We ran DFT-HSE06 on O12Sc6W (R-3) and found that its calculated minimum vertical band gap is 4.345 eV.

When C12H9NOS2 (P21/c) is calculated with HSE06+D3, the shortest center-to-vertex distance in the N coordination polyhedron is 1.368 angstrom and the longest N bond length in the first coordination shell is 1.440 angstrom.

When Ag2GeHgS4 (Pmn21) (lattice parameters set to Ag2HgGeSe4 values) is calculated with DFT-r2SCAN, the absorption edge at α = 10 μm⁻¹ is 1.988 eV, the spectral reflectance at 589 nm is 25.76 %, the refractive index at 589 nm is 2.952, the Im(ñ) at 589 nm is 0.535, the refractive index at 193 nm is 2.237 and the Im(ñ) at 193 nm is 1.380.

When AgPt4Sb3Sr2 (P-4m2) (-4.5% [001] uniaxial strain, lateral dimensions fixed) is calculated with SCAN (remark: doubtful), the density of electronic states g(E) within roughly 0.2 eV on either side of the Fermi level is 0.333 states/eV per atom.

We ran DFT-PBEsol on Sr2HfZrF12 (C222) (on the lattice of Ba2HfZrF12) and found that its calculated E_gap is 6.5 eV.

When CuLaSe3 (R-3c) is calculated with AM05, the volume is 22 Å3/atom.

We ran DFT-r2SCAN on Al4CuNi2 (I4/mmm) and found that its mass density is 5.143 g/cc, its average nearest-neighbour interatomic distance is 2.528 angstrom, its a-axis length is 2.755 angstrom, its length of lattice vector c is 24.58 angstrom and its average Ni-site bond length (13 nearest neighbors) is 2.587 angstrom.

We ran PET-OMat-S (machine-learned potential) on Hf3Nb2O10 (R-3m) (remark: without LO-TO splitting) and found that its maximum zone-center phonon frequency (no LO-TO splitting) is 581 cm⁻¹.